{"compound": "clean TiN(100) slab", "system": "intact adsorbed SiMe2(NMe2)2, adsorbate coverage of 0.86 per nm²", "method": "r²SCAN on r²SCAN+rVV10 geometries", "work function with the adsorbate [eV]": 1.79}
{"compound": "bare W(110)", "system": "intact adsorbed EtOH, coverage 0.88 per nm²", "method": "r²SCAN on r²SCAN+rVV10 geometries", "work function with the adsorbate [eV]": 3.90}
{"compound": "clean RuAl(110) slab", "system": "reacted HBr (split into Br (on Al and Ru) and H (on Ru)), adsorbate coverage of 1.00 per nm²", "method": "r²SCAN on r²SCAN+rVV10 geometries", "remark": "other products may be lower", "work function with the adsorbate [eV]": 4.81}
{"compound": "bare Mo(110) slab", "system": "adsorbed product of the step W(CO)5* → W(CO)4* + CO* (earlier: W(CO)6 dissociates at its bond to CO), adsorbate coverage of 0.89 per nm²", "method": "r²SCAN on r²SCAN+rVV10 geometries", "remark": "the product may have lower forms", "work function with the adsorbate [eV]": 5.03}
{"compound": "H/Ru(0001) (1 ML, fcc hollow)", "system": "reacted AlMe2(OiPr) (split into C4H10AlO (on Ru) and CH4 (with H from the slab, with no bond to the surface)), adsorbate coverage of 0.99 per nm²", "method": "r²SCAN on r²SCAN+rVV10 geometries", "remark": "other products may be lower", "work function with the adsorbate [eV]": 4.44}
{"compound": "bare Cu(111) slab", "system": "adsorbed product of the step SiH4 → SiH3* + H*, adsorbate coverage of 1.14 per nm²", "method": "r²SCAN on r²SCAN+rVV10 geometries", "remark": "the product may have lower forms", "work function with the adsorbate [eV]": 4.72}
{"compound": "bare Rh(111) slab", "system": "intact adsorbed O2, adsorbate coverage of 1.01 per nm²", "method": "r²SCAN on r²SCAN+rVV10 geometries", "work function with the adsorbate [eV]": 5.48}
{"compound": "(2×2) phase of fcc-site O on Ir(111) at 1/4 ML coverage", "system": "intact adsorbed HNMe2, adsorbate coverage of 0.98 per nm²", "method": "r²SCAN on r²SCAN+rVV10 geometries", "work function with the adsorbate [eV]": 4.57}
{"compound": "clean NiAl(110) slab", "system": "intact adsorbed TiCl4, adsorbate coverage of 1.08 per nm²", "method": "r²SCAN on r²SCAN+rVV10 geometries", "work function with the adsorbate [eV]": 4.90}
{"compound": "clean Si-Co-Si trilayer-terminated CoSi₂(111)", "system": "adsorbed atomic N, adsorbate coverage of 0.91 per nm²", "method": "r²SCAN on r²SCAN+rVV10 geometries", "remark": "a bond of the surface opens", "work function with the adsorbate [eV]": 5.08}
{"compound": "bare C54-TiSi2(001)", "system": "intact adsorbed BF3, coverage 0.64 per nm²", "method": "r²SCAN on r²SCAN+rVV10 geometries", "remark": "the thin slab distorts; the surface is metastable, as it has a lower form", "work function with the adsorbate [eV]": 4.26}
{"compound": "clean (010) face of orthorhombic NiSi (Pnma, shortest axis b)", "system": "reacted SiH2Cl2 (split into ClH2Si (on Ni and Si) and Cl (on Si)), adsorbate coverage of 0.89 per nm²", "method": "r²SCAN on r²SCAN+rVV10 geometries", "remark": "the thin slab distorts; the surface is metastable, as it has a lower form; other products may be lower", "work function with the adsorbate [eV]": 4.77}